DFT results

1. rhombohedral ordered Sn0.25Si0.25Ge0.5 (space group No. 166), +0.75% equibiaxial strain in (0001): PBE lattice parameter a 4.179 angstrom, lattice constant c 41.48 angstrom, mass per unit volume 4.637 g/cc, average nearest-neighbor distance 2.526 angstrom, minimum distance from Ge to its nearest neighbors 2.444 angstrom, longest center-to-vertex distance in the Ge coordination polyhedron 2.676 angstrom
2. Ge5Si3 (space group P3m1): PBE lowest zone-center optical phonon frequency (negative if imaginary) 51.71 cm⁻¹
3. hexagonal Ni6Ge2P (space group No. 189), +2% equibiaxial strain in (0001): PBEsol electronic density of states near the Fermi level (within about 0.2 eV) 0.218 states/eV per atom, strain energy 3.932 meV atom⁻¹, average in-plane stress (tensile positive) 2.244 GPa
4. rhombohedral zinc metastannate (space group No. 155): rigid-ion Morse (force field) elastic stiffness constant C44 74.48 GPa, Poisson's ratio (Voigt–Reuss–Hill average) 0.296, longitudinal acoustic velocity (polycrystalline average) 6.138 km s⁻¹, vt (polycrystal) 3.305 km s⁻¹, θD from elastic constants 491.9 K